{"compound": "ordered GeTe0.75S0.25", "space_group": "Pmn21, No. 31", "method": "HSE06 hybrid DFT", "magnetic moment per atom [μB/atom]": 0.00}
{"compound": "AuCo14(210) slab", "space_group": "P42/mnm, No. 136", "method": "r2SCAN meta-GGA", "surface energy per unit area [J/m²]": 2.01}
{"compound": "PtMg2Ra(010) slab", "space_group": "Cmcm, No. 63", "method": "r2SCAN meta-GGA", "r2SCAN-calculated hydrogen adsorption energy ΔE_H [eV]": -0.43, "CO adsorption energy (r2SCAN) [eV]": -1.237, "r²SCAN adsorption energy difference ΔE_H − ΔE_CO [eV]": 0.81}
{"compound": "InSnCl3", "space_group": "R-3", "system": "(01-12) surface", "method": "r2SCAN+rVV10", "semi-local DFT electron affinity (EA) [eV]": 2.82, "semilocal IP [eV]": 5.74}
{"compound": "Pd8Cr", "space_group": "I4/mmm, No. 139", "method": "r2SCAN meta-GGA", "B_0 [GPa]": 178}
{"compound": "Al8Cu4Ho", "space_group": "I4/mmm, No. 139", "method": "r2SCAN+rVV10", "cell volume per atom [Å³/atom]": 14.8}
{"compound": "ordered HgTe0.75Se0.25", "space_group": "I-42m, No. 121", "method": "r2SCAN+rVV10", "cell volume per atom [Å³/atom]": 33.2}
{"compound": "Ga3CuAs2Te2(001) slab", "space_group": "P-4m2, No. 115", "method": "r2SCAN+rVV10", "VBM depth below vacuum [eV]": 5.37}